Simulation summary

1. cubic Y2O3 (space group Ia-3), Si on Y's site next to a vacancy of O, charge 0, spin 1/2, on the Y site with 6 O at a mean 2.28 Å, about C1 symmetry, nucleus: Y with 5 O at 2.17 to 2.33 Å, 3.95 Å from the atom with the most spin: r2SCAN on HSE06 geometries (remark: this charge is never the stable one; the isotropic part lacks core polarization) isotropic ⁸⁹Y hyperfine coupling a -22.5 MHz, axial ⁸⁹Y hyperfine coupling b (A∥ = a + 2b) -2.70 MHz